Simulation summary

With r²SCAN, we obtain for Ag7Al3 [Pm] an average net Bader charge per Ag atom of -0.37 e and an average net Bader charge per Al atom of 0.86 e.
Calculations on C30H26N8NiO4S6 [P-1] with r2SCAN+rVV10 yield an energy above the ground-state hull of 312 meV atom⁻¹, a cohesive energy of 4.89 eV atom⁻¹ and a crystal density of 1.68 g/cm³.
Calculations on Ba2EuO4 [I4/mmm] with r²SCAN yield a density of states at the Fermi level of 0.15 per eV per atom.
Calculations on K2LiAgF6 [Fm-3m] with r²SCAN yield a site-averaged Ag spin moment (incl. induced contributions) of 2 μB.
With r²SCAN, we obtain for La2Zn4GeSi3 [P-4m2] a partial DOS of La 5d states at EF per eV and La atom of 0.40, a partial DOS of La 4f states at EF per eV and La atom of 0.13, a partial DOS of Zn 3d states at EF per eV and Zn atom of 0.009, a partial DOS of Ge 4s states at EF per eV and Ge atom of 0.053, a partial DOS of Ge 4p states at EF per eV and Ge atom of 0.25 and a partial DOS of Si 3p states at EF per eV and Si atom of 0.18.
Calculations on CuGa5 [Cmmm] with r²SCAN yield a density of states at the Fermi level of 0.36 per eV per atom.
With r2SCAN+U, we obtain for Mn2HfF8 [C2/m] a G of 20.7 GPa, an E of 54.3 GPa, a Poisson coefficient of 0.31, a crystal density of 5.07 g/cm³, a bulk modulus of 27.1 GPa and an A^U of 6.5.
Calculations on RbNaMg2P2 [P4mm] with HSE06 yield a calculated Eg (direct) of 2.01 eV and a calculated band gap in the presence of spin-orbit coupling of 1.94 eV.